First-principles data

formula	space group	system	theory	result
InAl2P3	Pmm2	+1% uniaxial strain along [010]	GFN1-xTB (tight binding)	strain energy 0.586 meV atom⁻¹; uniaxial stress (tension positive) 0.830 GPa
CoNi2Si6	Immm	-1.6% biaxial strain in the (001) plane	MACE-MPA-0 (machine-learned potential)	strain energy 6.488 meV atom⁻¹; direction-averaged in-plane stress σip (positive for tension) -5.074 GPa
CrN	P-6m2	+2.25% shear strain between [1-100] and [11-20]	CHGNet 0.3.0 (machine-learned potential)	strain energy 0.855 meV atom⁻¹; shear stress 1.595 GPa
PtPdSn8	C222	+2% axial strain in the [100] direction	PET-OMat-S (machine-learned potential)	strain energy 2.009 meV atom⁻¹; uniaxial stress (tension positive) 1.230 GPa
LuGaO3	P3m1	-3.6% biaxial strain in the (0001) plane	RPBE+D3	strain energy 32.41 meV atom⁻¹; direction-averaged in-plane stress σip (positive for tension) -11.40 GPa
RbLaMn4As4	C2/m	shear strain of +6.75% between the [010] and [001] directions	MACE-MPA-0 (machine-learned potential)	strain energy 11.60 meV atom⁻¹; shear stress 2.795 GPa
SnPt2S3Se3	P3m1	+1.5% strain along the [11-20] axis, no transverse cell relaxation	r2SCAN+D3(BJ)	strain energy 2.422 meV atom⁻¹; uniaxial stress (tension positive) 2.486 GPa
TiSn3O8	Immm	-4.5% uniaxial strain along [100], other dimensions held	GGA-PBE	strain energy 32.69 meV atom⁻¹; uniaxial stress (tension positive) -20.07 GPa